{"compound": "BaSi", "space_group": "Pnma, no. 62", "system": "(010)-oriented surface, slab thickness = 10.2 Å", "method": "vdW-DF-cx", "remark": "doubtful: it includes the strain energy of another functional's geometry", "surface formation energy [J m⁻²]": 0.74}
{"compound": "Nb2RuCo3", "space_group": "P63/mmc", "system": "(10-10) surface, 8.2 Å film", "method": "DFT-PBEsol", "surface formation energy [J m⁻²]": 2.89}
{"compound": "Ga2HfPd", "space_group": "Pnma, no. 62", "system": "(100)-oriented surface, slab thickness = 6.5 Å", "method": "HSE12s+SOC", "remark": "doubtful: it includes the strain energy of another functional's geometry", "surface formation energy [J m⁻²]": 1.73}
{"compound": "ScSiTi", "space_group": "P4/nmm, no. 129", "system": "(001)-oriented surface, slab thickness = 14.3 Å", "method": "DFT-PBEsol", "surface formation energy [J m⁻²]": 1.11}
{"compound": "Ti2Ni", "space_group": "I4/mmm", "system": "(100) surface, 13.4 Å film", "method": "DFT-HSE06", "remark": "doubtful: it includes the strain energy of another functional's geometry", "surface formation energy [J m⁻²]": 2.32}
{"compound": "BiCoCuIn", "space_group": "Pmc21, no. 26", "system": "(010)-oriented surface, slab thickness = 11.0 Å", "method": "BEEF-vdW", "remark": "doubtful: it includes the strain energy of another functional's geometry", "surface formation energy [J m⁻²]": 0.39}
{"compound": "Ra2CaSeO6", "space_group": "Fm-3m", "system": "(110) surface, 8.8 Å film", "method": "DFT-r2SCAN", "surface formation energy [J m⁻²]": 1.25}
{"compound": "Al2GaHf3NiPd2", "space_group": "Amm2, no. 38", "system": "(010)-oriented surface, slab thickness = 12.2 Å", "method": "DFT-PBEsol", "surface formation energy [J m⁻²]": 2.21}
{"compound": "Ir2Rh", "space_group": "P-3m1, no. 164", "system": "(10-11)-oriented surface, slab thickness = 11.0 Å", "method": "PET-OMAD-S (machine-learned potential)", "surface formation energy [J m⁻²]": 3.03}
{"compound": "Al2NiY", "space_group": "Cmmm, no. 65", "system": "(100)-oriented surface, slab thickness = 10.4 Å", "method": "DFT-r2SCAN", "surface formation energy [J m⁻²]": 1.64}
{"compound": "AgCrSrTe3", "space_group": "P21/m, no. 11", "system": "(010)-oriented surface, slab thickness = 8.4 Å", "method": "DFT-r2SCAN", "surface formation energy [J m⁻²]": 0.52}
{"compound": "FeZn4Zr5", "space_group": "P4/mmm, no. 123", "system": "(110)-oriented surface, slab thickness = 9.2 Å", "method": "DFT-PBEsol", "surface formation energy [J m⁻²]": 1.86}